[DFT-PBE] fcc Ru, neutral interstitial oxygen, 27-atom simulation cell: mean density of states in a window of roughly ±0.4 eV centred on EF = 1.022 states/eV per atom